Simulation summary

Task: estimate the HISS result for Si on the Ni site (Si_Ni) in hexagonal Ni₃In (1-in-18 replacement).
Answer: mean density of states in a window of roughly ±0.4 eV centred on EF 0.245 states/eV per atom, spin polarization near the Fermi level -0.17 % and max. atomic spin moment ms 0.903 μB

Task: estimate the r²SCAN+SOC result for the (11-20) surface of AuInSb [P3m1] (6.1 Å film).
Answer: calculated band-gap energy 0.0 eV

Task: estimate the PBEsol result for a film, in (0001) orientation, of TaNi₃ (~13 Å thick, outermost Ni replaced by Co).
Answer: vacuum work function 5.2 eV

Q: What does HSE06 give for Pd₃Ag₂Sn (001) [P2/m] (20.8 Å thick film) (remark: doubtful: it includes the strain energy of another functional's geometry)?
A: The surface formation energy is 1.0 J/m2.